SCAN run on CuLiS in P6_3/mmc finished: cell volume per atom = 14.7 Å³ per atom
PET-MAD-S 1.6 (machine-learned potential) run on CaO6PbS in P312 (remark: without LO-TO splitting) finished: maximum zone-center phonon frequency (no LO-TO splitting) = 713 1/cm
r2SCAN+D3(BJ)-ATM run on Cl3HRb4 in Cmmm (remark: doubtful) finished: conduction-band effective mass = 0.93 m0
HSE run on AuIn2SbSn2 in R-3m (remark: doubtful: it includes the strain energy of another functional's geometry) finished: formation energy = 0.01 eV atom⁻¹
GGA-PBEsol run on Y4Se3S3 in Pmc21, on the lattice of La4Se3S3 (remark: doubtful) finished: static k value = 32.6
HSEsol run on PPt5Zn in P4/mmm (remark: without LO-TO splitting) finished: maximum zone-center phonon frequency (no LO-TO splitting) = 359 1/cm
GW (G₀W₀@PBEsol) run on 1T-Te2Ti, +1.5% [1-100] uniaxial strain finished: D(E) averaged from about 0.2 eV below to about 0.2 eV above E_F = 0.349 states/eV per atom, ⟨v_F⟩ = 3.930 10⁵ m/s
SOGGA run on AlZn3 in Imm2 (remark: doubtful: it relaxed to a cell whose proportions differ from the given one's by over 8%) finished: D(E) averaged from about 0.2 eV below to about 0.2 eV above E_F = 0.307 states/eV per atom, ⟨v_F⟩ = 11.78 10⁵ m/s
r²SCAN run on MnPt in Pmma finished: D_calc = 13.81 g/cm3, ⟨d_NN⟩ = 2.717 angstrom, unit cell dimension a = 4.533 angstrom, cell length b = 2.861 angstrom, cell parameter along the c axis = 4.637 angstrom, average Mn-site bond length (12 nearest neighbors) = 2.780 angstrom
HSE run on C2Mo3 in C2/m (remark: doubtful: it includes the strain energy of another functional's geometry) finished: formation energy = -0.04 eV atom⁻¹; vs experiment: C2Mo3 (phase not stated): formation enthalpy -64 kJ/mol
MACE-MPA-0+D3(BJ) (machine-learned potential) run on N2O2Pt in R-3m finished: formation energy = -0.37 eV atom⁻¹
r²SCAN run on K6OTe2 in Fm-3m finished: conduction-band effective mass = 0.34 m0